Calculated properties

Sc2CuAl3 (space group P6_3/mmc)
functional: r2SCAN
remark: metallic, and in good metals electrons carry most of the heat
B/G ratio: 1.33
compressional wave velocity: 7.25 km s⁻¹
vt: 4.44 km s⁻¹
mean sound velocity vm: 4.90 km s⁻¹
Debye temperature TD: 568 K
minimum phonon thermal conductivity: 1.4 W m-1 K-1

CrPd2Au6 (space group C2/m)
functional: r2SCAN
density of states at the Fermi level with spin-orbit coupling: 0.38 per eV per atom

MgVRhIr (space group F-43m)
functional: r2SCAN
V local moment: 0.79 Bohr magnetons
Rh local moment: 0.24 Bohr magnetons

Ba2InTiS5 (space group Cmc2_1)
functional: r²SCAN+rVV10
occupied Ti 3d band center relative to the valence band maximum: -2.23 eV
n(S 3p) per atom summed over filled states: 5.0
occupied S 3p band center relative to the valence band maximum: -3.15 eV

Cr2NiB2 (space group P4/mbm)
functional: r2SCAN
intraband plasma frequency: 2.55 eV
RMS Fermi velocity: 1.80 ×10⁵ m/s
λ × ρ0: 14.5 ×10⁻¹⁶ Ω m²
minimum plasma energy ħω_p: 2.33 eV
ωp,max: 2.93 eV
best-axis ρλ: 10.4 ×10⁻¹⁶ Ω m²

Ca2MnIr4Si3 (space group P-4m2)
functional: r2SCAN
average Bader charge of Ca: 1.43 e
average Bader charge of Mn: 0.77 e
average Bader charge of Ir: -1.70 e
average Bader charge of Si: 1.06 e

Mg4PdPt15 (space group P4/mmm)
functional: r2SCAN
ρ × λ (worst axis): 11.4 ×10⁻¹⁶ Ω m²

CsBe2MnCl8 (space group P-1)
functional: r²SCAN+U+rVV10
E_above_hull: 52 meV per atom
D_calc: 2.88 g/cm3

Mg2NiCl6 (space group C2/m)
functional: r²SCAN+U+rVV10
volume: 21.4 A^3/atom

InSbO3 (space group R-3)
functional: r²SCAN+rVV10
In-site Vzz: 2.38 ×10²¹ V/m²
In-site field-gradient asymmetry parameter: 0.00
magnitude of e²qQ/h at the In site: 44.5 MHz
In NQR frequency ν_NQR (highest line): 7.41 MHz
Sb-site Vzz: -32.1 ×10²¹ V/m²
Sb-site field-gradient asymmetry parameter: 0.00

Rb2AuTaSe4 (space group Fddd)
functional: r²SCAN+rVV10
formation energy: -1.04 eV atom⁻¹

V5Cr6Al (space group Immm)
functional: r2SCAN
Al local moment: -0.04 Bohr magnetons

MnPdAsO6 (space group C2/c)
functional: r²SCAN+U
hole effective density of states (Nv) at room temperature: 9e+19 cm⁻³
energy separation to the next valence band of the same spin: 0.04 eV
energy offset to the valence-band maximum of the other spin channel: 0.23 eV

rhodium(III) phosphate (RhPO4) (space group Imma)
functional: r²SCAN shifted to the HSE06 gap
n(0): 2.01
ε_inf: 4.04
index of refraction at 589 nm: 2.09
double refraction at long wavelengths: 0.068
birefringence Δn at 589 nm: 0.059
Abbe no.: 16

ordered SrTe0.25S0.75 (space group R-3m)
functional: r²SCAN+rVV10
n(Te 5s) per atom summed over filled states: 1.8
occupied Te 5s band center relative to the valence band maximum: -9.77 eV
n(Te 5p) per atom summed over filled states: 5.4
occupied Te 5p band center relative to the valence band maximum: -1.32 eV
n(S 3p) per atom summed over filled states: 5.4
occupied S 3p band center relative to the valence band maximum: -2.19 eV

CaScRuO6 (space group P-31c)
functional: r2SCAN
magnitude of e²qQ/h at the Sc site: 6.54 MHz
Sc NQR frequency ν_NQR (highest line): 1.40 MHz
Ru-site Vzz: 3.01 ×10²¹ V/m²
Ru-site field-gradient asymmetry parameter: 0.00
magnitude of e²qQ/h at the Ru site: 33.4 MHz
Ru NQR frequency ν_NQR (highest line): 10.0 MHz

Y2Pd3Al5 (space group Ibam)
functional: r2SCAN
formation energy: -0.83 eV atom⁻¹

Pd7Ga (space group Fm-3m)
functional: r2SCAN
Pd–Ga nearest-neighbor distance: 2.75 Å
nearest-neighbour spacing d(Pd–Pd): 2.75 Å

PdAuSn2 (space group P-3m1)
functional: r2SCAN
remark: metallic, and in good metals electrons carry most of the heat
electronic thermal conductivity κe at room temperature estimated using the Wiedemann-Franz law: 59 W m-1 K-1
B/G ratio: 3.50
compressional wave velocity: 3.67 km s⁻¹
vt: 1.67 km s⁻¹
mean sound velocity vm: 1.88 km s⁻¹
Debye temperature TD: 202 K
minimum phonon thermal conductivity: 0.51 W m-1 K-1

ordered Y2CSe0.5S0.5 (space group P-6m2)
functional: r2SCAN
mean atoms-in-molecules (AIM) basin volume for Y: 14.5 Å³
mean atoms-in-molecules (AIM) basin volume for C: 21.4 Å³
mean atoms-in-molecules (AIM) basin volume for Se: 30.0 Å³
mean atoms-in-molecules (AIM) basin volume for S: 27.5 Å³

K3HgI3 (space group R-3)
functional: r²SCAN+rVV10
computed band-gap energy: 3.74 eV

Ca2InGaO5 (space group Cmc2_1)
functional: r2SCAN
elastic stiffness constant C44: 65.5 GPa
elastic stiffness constant C55: 57.0 GPa
elastic stiffness constant C66: 65.2 GPa

ordered Sr0.5Ca0.5GaAl (space group P-3m1)
functional: r2SCAN
spectral reflectance R(λ) at 450 nm: 38 %
spectral reflectance R(λ) at 550 nm: 44 %
spectral reflectance R(λ) at 633 nm: 54 %
spectral reflectance R(λ) at 650 nm: 54 %

La14InSn (space group P4/mmm)
functional: r2SCAN
nearest-neighbour spacing d(La–La): 3.61 Å
La–Sn nearest-neighbor distance: 3.61 Å
La–In nearest-neighbor distance: 3.62 Å